First-principles data

cubic boron arsenide, N at an interstitial site (N_i), q = +1 by r2SCAN + T-matrix (remark: not checked against measurements; rough, as an atom is too loosely held to be harmonic) -> lowest resonant phonon-scattering frequency, sharp or broad, from the scattering phase shifts 2.9 THz
monoclinic (P21/c) Hf0.5Zr0.5O2 with Tm on 12.5% of the cation sites and compensating vacancies on 3.12% of the O sites, stress-free, one quasi-random Hf14Zr14Tm4O62 cell by r2SCAN+rVV10 -> mean BEC of Tm 3.88 e, mean BEC of Hf 5.11 e, mean BEC of Zr 5.18 e, mean BEC of O -2.57 e
4H-silicon carbide, vanadium replacing Si adjacent to a Si vacancy, on a hexagonal Si lattice site and a quasi-cubic Si lattice site, respectively, total spin moment 1 μB in the 0 charge state and 2 μB in the -1 charge state by HISS + one-dimensional multiphonon theory with HSE06 coupling (remark: the same atoms are lower as another defect; the spin is unsure; may be a broken-symmetry spin state; other routes probably dominate; such values missed their lab check badly, and real capture can be far faster) -> direct multiphonon hole capture cross-section at 300 K, charge state -1 1.5e-24 cm²
Mn at the Σ3 (111)[1-10] symmetric tilt grain boundary (coherent twin) in fcc Ir, substituting for Ir, 1.3 solute atoms per nm² by PBEsol + Landauer transport (remark: the same calculation in r2SCAN missed its lab check on pure metals' clean boundaries; what a magnetic solute adds depends strongly on the functional; may not be converged) -> spin-resolved specific resistance (spin up) 0.257 fΩ m², spin-down resistance-area product 0.358 fΩ m²
Rh/Pd(100) (single adatom) by DFT (PBEsol) (remark: the same calculation in r2SCAN+rVV10 missed its lab check on metal adatoms) -> adatom adsorption energy E_ads (gas-phase atom as zero, negative if bound) -5.046 eV
HfO2(-111) (monoclinic, hydroxylated, 2.3 terminal OH + 2.3 bridging OH + 2.3 H2O per nm²), O atom (bonded to H and C; donating an H bond to O) of intact adsorbed acetic acid, θ = 0.76 nm⁻² by r2SCAN on r2SCAN+rVV10 geometries (remark: at best metastable, as a reacted form is lower) -> Bader charge on O in the ground state -1.23 e, Bader atomic charge q(O) in the core-hole final state, hole charge counted -0.71 e, change in adsorbate Bader electron population from the ground state to the core-hole state (overestimates electron transfer) 0.18
initially bare InP(110), after adsorbing 10.9 Cl per nm², removal of one surface atom as InCl(g), 1.47 nm² cell by rev-vdW-DF2//r2SCAN+rVV10 (remark: not checked against measurements; a rebuilt layer, which a real surface needn't reach; an upper bound) -> removal energy at the easiest site found, with any ligands taken from the surface 1.65 eV
Si4O5N2 on Si(001), Si atom (bonded to 2 N at 1.80 to 1.88 Å and 2 Si at 2.40 to 2.51 Å; 1.6 Å from the defect's centre; 1.5 Å into the amorphous Si4O5N2 from the interface) at an N vacancy (charge 0; spin moment 1 μB; 1.6 Å into the amorphous Si4O5N2 from the interface) in a stack by r2SCAN ΔSCF on HSE06 geometries (remark: atoms' shifts narrowly missed their lab check; one small model of the interface; the mean of any spin-split line; the carrier is trapped on other atoms nearby; the frozen core made Si's shifts 12% too large in test molecules) -> Si 2p core-level shift relative to the same atom in the defect-free structure -0.30 eV
(V_O + N) complex near the SiO2/4H-SiC interface, polar faces, 0.9 Å from interface 1 on the amorphous SiO2 side, Si-face (0001) 4H-SiC/SiO2 interface by DFT (r2SCAN) (remark: one site in one model; its rebonding leaves an atom further out short of a bond; not checked against measurements) -> energy required to remove the N atom to a free neutral atom at fixed defect charge +1 5.21 eV
layer of atomically adsorbed O on the Si-terminated NbSi2(10-12) face, 9.8 O atoms per nm² by r2SCAN+rVV10 on rescaled rev-vdW-DF2 geometries (remark: the same calculation in rev-vdW-DF2 missed its lab check on pure metals; the layer reconstructs the surface, and other reconstructions may be lower; metastable, as a structure with one of the layer's atoms under the surface lies lower) -> average O adsorption energy referenced to gaseous H2O less H2, negative if exothermic -1.49 eV
(0001)-oriented beta-Si3N4 with surface concentrations of 6.0 NH2/nm2 and 6.0 NH/nm2, reaction N-WF3(NH2)2* + NH3 → N-WF2(NH2)3* + HF (co-reactant's ligand exchange; following N-H* + WF6 → N-WF5* + HF and then N-WF5* + NH3 → N-WF4(NH2)* + HF and then N-WF4(NH2)* + NH3 → N-WF3(NH2)2* + HF; the grafted W is bonded to one N of the surface; one surface proton has also moved), lateral cell size 1.50 nm² by rev-vdW-DF2//r2SCAN+rVV10 (remark: not checked against measurements) -> E(separated products) − E(separated reactants) 1.14 eV, reaction energy at the best site found, after byproduct desorption and relative to the separated reactants 0.97 eV, energy of the adsorbed products relative to the separated reactants, prior to desorption -0.22 eV, energy of desorption of the volatile reaction product 1.36 eV
otherwise clean Si0.5Ge0.5(001)-2×1, strained to the lattice of Si (−2.0%), reaction SbH* → Sb* + H* (decomposition of an adsorbed fragment; the group's H moves to a surface Si atom that is two bonds from its site) bridging the two atoms of one dimer (Si and Si), 2.36 nm² cell by r2SCAN+rVV10 (remark: not checked against measurements; one random arrangement of the alloy) -> E_rxn -0.24 eV, ΔEr (product at best site found) -0.38 eV
zinc-blende cadmium telluride (#216), H at an interstitial site adjacent to H at an interstitial site (H_i–H_i), charge 0, atom: Te with 4 Cd at 2.83 to 2.86 Å, 3.3 Å from the defect by PBEsol ΔSCF on r2SCAN geometries (remark: such values missed their lab check, which had only other elements) -> Te 3d core-level shift relative to the perfect crystal -0.03 eV
beta-gallium(III) oxide (#12), Be replacing Ga adjacent to Fe replacing Ga (Be_Ga–Fe_Ga), charge 0, at a 6-fold site of Ga and a 4-fold site of Ga, C1 symmetry, local vibrational mode: the highest of 2 by DFT (r2SCAN) (remark: its lab check passed, but had no case like this) -> vibrational frequency in the harmonic approximation 898 cm⁻¹
breaking of the Al-O bond in a cluster model of Al2O3, Al(OH)F(H2O)-OAl(OH)2(H2O), by HF with H3O⁺ participation in the aqueous phase, with 3 extra waters treated explicitly, 1 mol L⁻¹ preassembled etchant, metal first coordinates the incoming group by PBE0-D3(BJ)/SMD//B3LYP-D4 (remark: this method missed its lab check; includes the metal's uptake of water; the metal may hold too few waters; forms with a further bridge, which can be much lower, were left out) -> ΔG‡(TS1) vs. separated reactants (Al–F formation, 25 °C) -43.6 kJ/mol, ΔG of TS2 vs. separated reactants (Al–O cleavage, 25 °C) -54.0 kJ/mol, ΔG of the product complex vs. separated reactants (25 °C) -78.0 kJ/mol
Rh(111) (clean), band of the antisymmetric deformation of CH3 bonded to O (2 modes per cell) at the reacting site before the step OMe* → O* + CH3* (earlier: OMe is adsorbed alone), A_cell = 1.0 nm² by r2SCAN+rVV10 (remark: not checked against measurements) -> IIR per cell (E ⊥ surface) 0.0 km/mol